Formula	Space group	Functional	Volume [Å³ per atom]
Co3Te8	R-3, No. 148	r2SCAN+rVV10	23
ZnSi2Te	I-42d, No. 122	HSE06+D3	24